{"compound": "amorphous In-Zn oxide (In:Zn = 1:5)", "system": "O atom (bonded to 4 Zn; 3.19 Å from the defect) at an O vacancy (charge +2; the missing O was bonded to 4 Zn; nearest metals Zn at 1.9 Å, Zn at 2.0 Å, Zn at 2.1 Å, Zn at 2.5 Å and Zn at 2.9 Å)", "method": "r2SCAN meta-GGA", "remark": "not checked against measurements; a learned potential made the glass; without the cell's charged background, about 0.2 eV higher per unit of positive charge; with the core hole its sign may differ", "O 1s binding energy shift in the initial-state approximation, relative to the O mean in the pristine film [eV]": -0.02, "initial-state O 1s core-level shift (CLS) from the same atom's binding energy in the pristine structure [eV]": -0.03}
{"compound": "amorphous InGaZnO4 of low density (5.24 g/cm³)", "system": "O atom (bonded to 2 In and 1 Zn; 3.81 Å from the defect) at interstitial H (charge +1; as a hydroxyl; nearest metals Ga at 2.5 Å, Ga at 2.6 Å, Zn at 2.6 Å, In at 2.7 Å and Ga at 2.9 Å)", "method": "r2SCAN meta-GGA", "remark": "not checked against measurements; a learned potential made the glass; without the cell's charged background, about 0.2 eV higher per unit of positive charge; with the core hole its sign may differ", "O 1s binding energy shift in the initial-state approximation, relative to the O mean in the pristine film [eV]": -0.27, "initial-state O 1s core-level shift (CLS) from the same atom's binding energy in the pristine structure [eV]": -0.01}
{"compound": "non-crystalline In-Zn oxide of metal composition In:Zn = 5:1", "system": "O atom (bonded to 4 In; 2.73 Å from the defect) at interstitial H (charge -1; as H on metal; nearest metals In at 1.9 Å, In at 2.3 Å, Zn at 2.6 Å, Zn at 2.9 Å and In at 3.2 Å)", "method": "r2SCAN meta-GGA", "remark": "not checked against measurements; a learned potential made the glass; usually not the lowest form at this charge; without the cell's charged background, about 0.2 eV higher per unit of positive charge; with the core hole its sign may differ", "O 1s binding energy shift in the initial-state approximation, relative to the O mean in the pristine film [eV]": -0.24, "initial-state O 1s core-level shift (CLS) from the same atom's binding energy in the pristine structure [eV]": -0.20}
{"compound": "a-InGaZnO (In:Ga:Zn = 3:1:2)", "system": "O atom (bonded to 2 In, 1 Ga and 1 Zn; 2.92 Å from the defect) at interstitial H (charge -1; as a hydroxyl; nearest metals In at 2.7 Å, In at 2.8 Å, In at 2.8 Å, Ga at 2.9 Å and Zn at 3.3 Å)", "method": "r2SCAN meta-GGA", "remark": "not checked against measurements; a learned potential made the glass; it may ionize in a larger cell; metals trap two of the electrons, and in HSE06 such forms are almost never as stable as charge +1; without the cell's charged background, about 0.2 eV higher per unit of positive charge; with the core hole its sign may differ", "O 1s binding energy shift in the initial-state approximation, relative to the O mean in the pristine film [eV]": 0.30, "initial-state O 1s core-level shift (CLS) from the same atom's binding energy in the pristine structure [eV]": -0.07}
{"compound": "a-InGaZnO (In:Ga:Zn = 2:1:3)", "system": "O atom (bonded to 2 In and 1 Zn; to 2 In and 2 Zn without the defect; 3.88 Å from the defect) at interstitial H (charge -1; as a hydroxyl; nearest metals Ga at 2.4 Å, Zn at 2.5 Å, Zn at 2.5 Å, In at 2.5 Å and Zn at 2.6 Å)", "method": "r2SCAN meta-GGA", "remark": "not checked against measurements; a learned potential made the glass; it may ionize in a larger cell; metals trap two of the electrons, and in HSE06 such forms are almost never as stable as charge +1; includes a lasting rearrangement of the glass; without the cell's charged background, about 0.2 eV higher per unit of positive charge; with the core hole its sign may differ", "O 1s binding energy shift in the initial-state approximation, relative to the O mean in the pristine film [eV]": -0.13, "initial-state O 1s core-level shift (CLS) from the same atom's binding energy in the pristine structure [eV]": -0.21}
{"compound": "non-crystalline Ga-Zn oxide of metal composition Ga:Zn = 2:1", "system": "O atom (bonded to 2 Ga and 1 Zn; 2.73 Å from the defect) at an O vacancy holding two H (charge 0; as two H on metals; the missing O was bonded to 3 Ga; nearest metals Ga at 1.9 Å, Ga at 2.0 Å, Ga at 2.4 Å, Ga at 3.3 Å and Ga at 3.4 Å)", "method": "r2SCAN meta-GGA", "remark": "not checked against measurements; a learned potential made the glass; with the core hole its sign may differ", "O 1s binding energy shift in the initial-state approximation, relative to the O mean in the pristine film [eV]": -0.11, "initial-state O 1s core-level shift (CLS) from the same atom's binding energy in the pristine structure [eV]": -0.47}
{"compound": "a-InGaZnO (In:Ga:Zn = 5:1:3)", "system": "O atom (bonded to 2 In and 1 Ga; 3.48 Å from the defect) at interstitial H (charge +1; as a hydroxyl; nearest metals Zn at 2.4 Å, In at 2.6 Å, Ga at 2.6 Å, In at 2.8 Å and In at 3.1 Å)", "method": "r2SCAN meta-GGA", "remark": "not checked against measurements; a learned potential made the glass; without the cell's charged background, about 0.2 eV higher per unit of positive charge; with the core hole its sign may differ", "O 1s binding energy shift in the initial-state approximation, relative to the O mean in the pristine film [eV]": -0.18, "initial-state O 1s core-level shift (CLS) from the same atom's binding energy in the pristine structure [eV]": 0.17}
{"compound": "amorphous In-Ga-Zn oxide (In:Ga:Zn = 3:1:1)", "system": "O atom (bonded to 2 Ga and 1 Zn; 2.90 Å from the defect) at interstitial H (charge -1; as H on metal; nearest metals Zn at 1.7 Å, In at 1.9 Å, Zn at 2.5 Å, Ga at 3.0 Å and In at 3.1 Å)", "method": "r2SCAN meta-GGA", "remark": "not checked against measurements; a learned potential made the glass; usually not the lowest form at this charge; without the cell's charged background, about 0.2 eV higher per unit of positive charge; with the core hole its sign may differ", "O 1s binding energy shift in the initial-state approximation, relative to the O mean in the pristine film [eV]": 0.17, "initial-state O 1s core-level shift (CLS) from the same atom's binding energy in the pristine structure [eV]": -0.12}
{"compound": "amorphous HfO2 film on amorphous InGaZn4O7", "system": "model's only O atom bonded to two Hf in the amorphous HfO2 in a stack", "method": "PBEsol on HSE06 geometries", "remark": "atoms' shifts narrowly missed their lab check; one small model of the interface; includes this model's interface dipole", "initial-state O 1s core-level shift relative to the mean line inside amorphous InGaZn4O7 [eV]": -1.49}
{"compound": "a-InGaZnO (In:Ga:Zn = 1:3:6)", "system": "O atom (bonded to 1 Ga and 3 Zn; 2.88 Å from the defect) at interstitial H (charge -1; as a hydroxyl; nearest metals Zn at 2.3 Å, Zn at 2.4 Å, Ga at 2.4 Å, Zn at 2.7 Å and Zn at 2.9 Å)", "method": "r2SCAN meta-GGA", "remark": "not checked against measurements; a learned potential made the glass; metals trap two of the electrons, and in HSE06 such forms are almost never as stable as charge +1; without the cell's charged background, about 0.2 eV higher per unit of positive charge; with the core hole its sign may differ", "O 1s binding energy shift in the initial-state approximation, relative to the O mean in the pristine film [eV]": 0.25, "initial-state O 1s core-level shift (CLS) from the same atom's binding energy in the pristine structure [eV]": -0.04}
{"compound": "amorphous In-Ga-Zn oxide (In:Ga:Zn = 2:1:1)", "system": "O atom (bonded to 3 In and 1 Ga; to 2 In and 1 Ga without the defect; 2.76 Å from the defect) at interstitial H (charge -1; as H on metal; nearest metals In at 1.9 Å, In at 2.0 Å, Ga at 3.2 Å, Ga at 3.3 Å and In at 3.3 Å)", "method": "r2SCAN meta-GGA", "remark": "not checked against measurements; a learned potential made the glass; usually not the lowest form at this charge; without the cell's charged background, about 0.2 eV higher per unit of positive charge; with the core hole its sign may differ", "O 1s binding energy shift in the initial-state approximation, relative to the O mean in the pristine film [eV]": 0.24, "initial-state O 1s core-level shift (CLS) from the same atom's binding energy in the pristine structure [eV]": -0.05}
{"compound": "Ga2O3 in the amorphous state", "system": "O atom (bonded to 4 Ga; to 3 Ga without the defect; 2.80 Å from the defect) at interstitial H (charge +1; as a hydroxyl; nearest metals Ga at 2.4 Å, Ga at 2.5 Å, Ga at 2.5 Å, Ga at 2.7 Å and Ga at 2.8 Å)", "method": "r2SCAN meta-GGA", "remark": "not checked against measurements; a learned potential made the glass; without the cell's charged background, about 0.2 eV higher per unit of positive charge; with the core hole its sign may differ", "O 1s binding energy shift in the initial-state approximation, relative to the O mean in the pristine film [eV]": -0.12, "initial-state O 1s core-level shift (CLS) from the same atom's binding energy in the pristine structure [eV]": 0.13}
{"compound": "non-crystalline In-Ga oxide of metal composition In:Ga = 1:2", "system": "O atom (bonded to 3 Ga; 3.03 Å from the defect) at an O vacancy (charge 0; the missing O was bonded to 2 In and 2 Ga; nearest metals Ga at 1.8 Å, In at 1.8 Å, Ga at 2.2 Å, In at 2.8 Å and Ga at 3.5 Å)", "method": "r2SCAN meta-GGA", "remark": "not checked against measurements; a learned potential made the glass; includes a lasting rearrangement of the glass; with the core hole its sign may differ", "O 1s binding energy shift in the initial-state approximation, relative to the O mean in the pristine film [eV]": -0.44, "initial-state O 1s core-level shift (CLS) from the same atom's binding energy in the pristine structure [eV]": 0.18}
{"compound": "amorphous In-Ga-Zn oxide (In:Ga:Zn = 2:3:1)", "system": "O atom (bonded to 1 In, 1 Ga and 1 Zn; 3.63 Å from the defect) at interstitial H (charge +1; as a hydroxyl; nearest metals Ga at 2.6 Å, Zn at 2.6 Å, Ga at 2.6 Å, Ga at 2.9 Å and Ga at 3.3 Å)", "method": "r2SCAN meta-GGA", "remark": "not checked against measurements; a learned potential made the glass; without the cell's charged background, about 0.2 eV higher per unit of positive charge; with the core hole its sign may differ", "O 1s binding energy shift in the initial-state approximation, relative to the O mean in the pristine film [eV]": -0.11, "initial-state O 1s core-level shift (CLS) from the same atom's binding energy in the pristine structure [eV]": 0.05}
{"compound": "a-InGaZnO (In:Ga:Zn = 4:1:1)", "system": "O atom (bonded to 3 In; 2.58 Å from the defect) at interstitial H (charge +1; as a hydroxyl; nearest metals In at 2.6 Å, In at 2.6 Å, In at 2.7 Å, In at 3.2 Å and In at 3.5 Å)", "method": "r2SCAN meta-GGA", "remark": "not checked against measurements; a learned potential made the glass; the structure isn't a minimum in HSE06; without the cell's charged background, about 0.2 eV higher per unit of positive charge; with the core hole its sign may differ", "O 1s binding energy shift in the initial-state approximation, relative to the O mean in the pristine film [eV]": -0.21, "initial-state O 1s core-level shift (CLS) from the same atom's binding energy in the pristine structure [eV]": 0.03}
{"compound": "non-crystalline In-Ga oxide of metal composition In:Ga = 3:1", "system": "O atom (bonded to 3 In; 3.32 Å from the defect) at an O vacancy holding one H (charge +1; as H on metal; the missing O was bonded to 3 In and 1 Ga; nearest metals Ga at 1.7 Å, In at 2.2 Å, In at 2.5 Å, Ga at 3.3 Å and In at 3.4 Å)", "method": "r2SCAN meta-GGA", "remark": "not checked against measurements; a learned potential made the glass; without the cell's charged background, about 0.2 eV higher per unit of positive charge; with the core hole its sign may differ", "O 1s binding energy shift in the initial-state approximation, relative to the O mean in the pristine film [eV]": 0.24, "initial-state O 1s core-level shift (CLS) from the same atom's binding energy in the pristine structure [eV]": 0.13}